First-principles data

We ran PBEsol+SOC on HfTaF6 (hafnium tantalum fluoride) [Fm-3m] (lattice fixed to that of HfVF6) (remark: doubtful: a missing or small moment may come from starting with too little spin, or none) and found that its calculated energy gap is 0.00 eV.

When Zr4Sc2C3 (zirconium scandium carbide) [C2/m] is calculated with LDA (remark: doubtful: it includes the strain energy of another functional's geometry), the excess enthalpy over a mechanical mixture of R-3m Sc2C and R-3m Zr2C is -2.139 meV atom⁻¹.

We ran GGA-PBEsol on the Mn-Pb compound Mn3Pb [P6_3/mmc] and found that its unit-cell edge length a is 5.514 angstrom, its unit-cell edge length c is 4.264 angstrom, its D_calc is 11.00 g/cm^3 and its average distance from each atom to its closest neighbor is 2.478 angstrom.

When Na2ZrBr6 [Fm-3m] is calculated with rev-vdW-DF2, the volume per atom is 31.5 Å³/atom.